Q: What does r2SCAN+rVV10 give for the reaction SbH3(g) → SbH2* + H* (dissociative adsorption) at neighbouring atoms of two dimers in one row (bare Si and bare Si) on unpassivated, adsorbate-free Si(001) surface, 2×1 (surface cell area 2.36 nm²)?
A: The zero-point correction to the activation barrier (from the adsorbed state) is -0.06 eV, the zero-point correction to the transition-state energy (relative to the separated reactants) is -0.02 eV and the zero-point correction to the adsorption energy before reaction is 0.03 eV.

Q: What does r2SCAN+rVV10 give for the reaction CH3* + H* → CH4(g) (recombinative desorption) at the two atoms of one dimer (Ge-CH3 and Ge-H) on otherwise H-terminated Si(001)-(2×1) (surface cell area 2.36 nm²)?
A: The zero-point correction to the activation barrier is -0.10 eV and the zero-point correction to the reaction energy (to the separated products) is 0.01 eV.